Computed values

the gas-phase dissociation SiMe2(SiH3)⁻ → SiMe(SiH3) + CH3⁻ by ωB97M-V//ωB97X-D3(BJ) (remark: not checked against measurements) -> dissociation energy at 0 K 4.12 eV
the gas-phase dissociation TaO(NH2)2⁺ → Ta(NH2)2 + O⁺ by ωB97M-V//ωB97X-D3(BJ) (remark: not checked against measurements) -> dissociation energy at 0 K 14.75 eV
the gas-phase dissociation Mo(iPrCp)⁺ (rearranged) → Mo⁺ + iPrCp by ωB97M-V//ωB97X-D3(BJ) (remark: not checked against measurements) -> dissociation energy at 0 K 3.76 eV
the gas-phase dissociation InH2(NMe2)⁻ → InH2⁻ + NMe2 by ωB97M-V//ωB97X-D3(BJ) (remark: not checked against measurements) -> dissociation energy at 0 K 1.77 eV
SiH$_3$ neutral loss (In(SiH$_3$)$_2$⁻ → In(SiH$_3$)⁻, gas phase) by ωB97M-V//ωB97X-D3(BJ) (remark: not checked against measurements) -> dissociation energy at 0 K 2.59 eV
gas-phase dissociation AlH(OtBu)⁻ → Al(OtBu) + H⁻ by ωB97M-V//ωB97X-D3(BJ) (remark: not checked against measurements) -> dissociation energy at 0 K 1.73 eV
decomposition of gaseous CHF$_2$CF$_2$CHF$_2$⁻ (loosely associated fragments) into neutral CHF$_2$CF$_2$CF$_2$ and the H⁻ anion, parent molecule: 1,1,2,2,3,3-hexafluoropropane by ωB97M-V//ωB97X-D3(BJ) (remark: not checked against measurements; the ion is at best metastable) -> dissociation energy at 0 K 3.51 eV
gas-phase dissociation W(vinyl)F5⁻ → W(vinyl)F4⁻ (rearranged) + F by ωB97M-V//ωB97X-D3(BJ) (remark: not checked against measurements; a ground state's spin is unsure) -> dissociation energy at 0 K 5.00 eV
gas-phase dissociation HfCp2Me⁻ → HfCp2⁻ + CH3 by ωB97M-V//ωB97X-D3(BJ) (remark: not checked against measurements; more diffuse functions might bind the anion more) -> dissociation energy at 0 K 3.30 eV
Mo(CO)4(PH3)⁺ + CO dissociation channel of isolated Mo(CO)5(PH3)⁺ by ωB97M-V//ωB97X-D3(BJ) (remark: not checked against measurements; far from the other functionals) -> dissociation energy at 0 K 1.46 eV
unimolecular decomposition MoCl$_3$⁻ → Cl⁻ + MoCl$_2$ in vacuum by ωB97M-V//ωB97X-D3(BJ) (remark: not checked against measurements) -> dissociation energy at 0 K 2.86 eV
decomposition of gaseous CHF$_2$CHF$_2$⁻ (loosely associated fragments) into neutral CHF$_2$CHF and the F⁻ anion, parent molecule: 1,1,2,2-tetrafluoroethane by ωB97M-V//ωB97X-D3(BJ) (remark: not checked against measurements; the ion is at best metastable) -> dissociation energy at 0 K 1.24 eV
gas-phase dissociation iPrNH2⁺ → (CH3)2CNH2⁺ + H, parent molecule: isopropylamine by ωB97M-V//ωB97X-D3(BJ) (remark: not checked against measurements) -> dissociation energy at 0 K 0.38 eV
F⁺ elimination from IrF$_2$Cl⁺ in vacuum to yield IrFCl by ωB97M-V//ωB97X-D3(BJ) (remark: not checked against measurements; a ground state's spin is unsure) -> dissociation energy at 0 K 10.19 eV
removal of one neutral chlorine atom from MoF$_3$Cl⁺ in vacuum to leave MoF$_3$⁺ by ωB97M-V//ωB97X-D3(BJ) (remark: not checked against measurements) -> dissociation energy at 0 K 3.39 eV
unimolecular decomposition WOS$_2$⁻ → O⁻ + WS$_2$ in vacuum by ωB97M-V//ωB97X-D3(BJ) (remark: not checked against measurements; a ground state's spin is unsure) -> dissociation energy at 0 K 8.71 eV